First-principles data

Within hybrid DFT (HSE06), Al2ScYN4 in P4mm is found to have a lowest optical phonon frequency at Γ (imaginary shown as negative) of -228.6 cm⁻¹.
ZnAuZr2 in I4/mmm was studied in DFT (r2SCAN), where its average volume per atom equals 18.9 Å3/atom.
MgLaZn2Ga in I-4m2 was studied in DFT-PBEsol, where its theoretical band-gap energy equals 0.00 eV.
Within MACE-MPA-0 (machine-learned potential), Lu3MgO in Pm-3m is found to have an average volume per atom of 21.5 Å3/atom.
Within DFT (LDA), TiZnAgCuS4 in I-4 is found to have a theoretical band-gap energy of 0.57 eV.
AuKF6 in R-3m was studied in DFT (r2SCAN), where its lowest optical phonon frequency at Γ (imaginary shown as negative) equals -49.95 cm⁻¹, its average ε_∞ equals 2.447 and its mean long-wavelength refractive index equals 1.564.
Within DFT (LDA), In2PAs in I-42d (remark: doubtful: the gap is so narrow that the bands may be crossed or inverted) is found to have a theoretical lowest direct band-gap energy E_dir of 0.123 eV.
Within PET-OMat-S (machine-learned potential), AlCuCa in P-6m2 (remark: doubtful: it relaxed to a cell whose proportions differ from the given one's by over 8%) is found to have a θ_D from the mean sound velocity of 313.8 K.